Ba3HfTi2O9 (space group Cm), neutral oxygen vacancy defect (v_{O}) (site 1 of 6), 30 atoms per supercell, pure elements as reference by GGA-PBEsol => formation energy 5.61 eV
TaW2Mo2N5 (space group P-6m2), neutral molybdenum vacancy defect (v_{Mo}), 40 atoms per supercell, pure elements as reference by PET-OMAD-S (machine-learned potential) => formation energy -0.64 eV
InAlAsBi (space group Pmm2), neutral Bi-on-Al antisite, 32-atom cell, from the pure elements by RPBE (remark: doubtful: it includes the strain energy of another functional's geometry) => formation energy 1.50 eV
beta-trigermanium tetranitride (space group P63/m), neutral native germanium interstitial (Ge_{i}), 42-site supercell, μ_N at the N-rich limit by r²SCAN (remark: doubtful) => formation energy 5.61 eV
C15 TaV2 (space group Fd-3m), neutral vanadium vacancy defect (Va_{V}), 24-site supercell, μ_Ta at the Ta-rich limit by r²SCAN+SOC (remark: doubtful: it includes the strain energy of another functional's geometry) => formation energy 2.69 eV
bismuth selenide bromide (BiSeBr) (space group Pnma), neutral hydrogen interstitial (H_{i}), 24 atoms per supercell, pure elements as reference by PET-OMAD-S+D3(BJ) (machine-learned potential) => formation energy 0.78 eV
InAlGaN3 (space group Pmm2), neutral gallium vacancy defect (v_{Ga}), 24 atoms per supercell, pure elements as reference by GGA-PBE => formation energy 6.98 eV
ordered AlTe0.5Se0.5 (space group R3m), neutral antisite tellurium on the selenium sublattice (Te_{Se}), 28 atoms per supercell, pure elements as reference by PET-OMat-S+D3(BJ) (machine-learned potential) => formation energy 0.58 eV
anti-PbCl2-type dirubidium sulfide, neutral sulfur vacancy defect (v_{S}), 24-site supercell, μ_S at the S-rich limit by GGA-PBEsol => formation energy 3.82 eV
InGa3B2P6 (space group P3m1), neutral phosphorus vacancy defect (v_{P}) (site 5 of 6), 36 atoms per supercell, pure elements as reference by r²SCAN (remark: doubtful: it includes the strain energy of another functional's geometry) => formation energy 2.86 eV
GeSi4 (space group R3m), neutral Si vacancy (site 1 of 8), 40-atom cell, Si-rich by GGA-PBEsol (remark: doubtful) => formation energy 2.98 eV
ordered Sn0.125Si0.875 (space group P-43m), neutral antisite silicon on the tin sublattice (Si_{Sn}), 64-site supercell, μ_Sn at the Sn-rich limit by MACE-MPA-0 (machine-learned potential) => formation energy -0.72 eV